Ge-doped InSb (F-43m, 9.0×10²⁰ cm⁻³, 6.25% of Sb sites substituted), periodically arranged neutral impurities, cell dimensions from r2SCAN+rVV10 for the undoped crystal, no spin-orbit interaction by HSE06 on r²SCAN geometries (remark: not checked against measurements) => number of delocalised holes introduced per dopant 1, computed host bandgap before doping 0.320 eV
InAlP₂:Be (P-4m2, [Be] = 6.8×10²⁰ cm⁻³, 6.25% of Al sites), ordered-alloy model without spin-orbit coupling, periodic arrangement of neutral dopant atoms, undoped bulk r2SCAN cell dimensions by HSE06 on r²SCAN geometries (remark: not checked against measurements) => number of delocalised holes introduced per dopant 1, computed host bandgap before doping 2.267 eV
3C-SiC (F-43m) with B on 1.56% of the Si sites (7.6×10²⁰ cm⁻³), periodic array of neutral dopants, at the undoped r2SCAN lattice, no spin-orbit coupling by LAK on r²SCAN geometries (remark: not checked against measurements) => number of delocalised holes introduced per dopant 1
GaAlAs₂:Be (P-4m2, [Be] = 3.4×10²⁰ cm⁻³, 3.12% of Ga sites), ordered-alloy model without spin-orbit coupling, periodic arrangement of neutral dopant atoms, undoped bulk r2SCAN cell dimensions by TASK on r²SCAN geometries (remark: not checked against measurements) => number of delocalised holes introduced per dopant 1
Ge (Fd-3m) with V on 1.56% of the Ge sites (6.8×10²⁰ cm⁻³), periodic array of neutral dopants, at the undoped r2SCAN lattice, no spin-orbit coupling, conduction band edge taken at L by DFT-r2SCAN (remark: not checked against measurements) => number of delocalised holes introduced per dopant 1
2H-WS₂ (P63/mmc) substitutionally doped with antimony to 3.7×10²⁰ cm⁻³ (1% of the sulfur sites), layered bulk, periodic dopants (q = 0), undoped r2SCAN+rVV10 cell, w/o SOC by LAK on r²SCAN+rVV10 geometries (remark: not checked against measurements) => number of delocalised holes introduced per dopant 1
2H-MoS₂ (P63/mmc) substitutionally doped with arsenic to 5.8×10²⁰ cm⁻³ (1.56% of the sulfur sites), layered bulk, periodic dopants (q = 0), undoped r2SCAN+rVV10 cell, w/o SOC by TASK on r²SCAN+rVV10 geometries (remark: not checked against measurements) => number of delocalised holes introduced per dopant 1
C-doped AlSb (F-43m, 5.4×10²⁰ cm⁻³, 3.12% of Sb sites substituted), periodically arranged neutral impurities, cell dimensions from r2SCAN+rVV10 for the undoped crystal, no spin-orbit interaction by DFT-r2SCAN (remark: not checked against measurements) => number of delocalised holes introduced per dopant 1